Computed values

With rev-vdW-DF2, we obtain for a neutral interstitial hydrogen atom (H_{i}) in tellurium-I (27-atom simulation cell, +1.6% equibiaxial strain parallel to (0001)) a greatest distance moved by any host atom of 0.454 Å.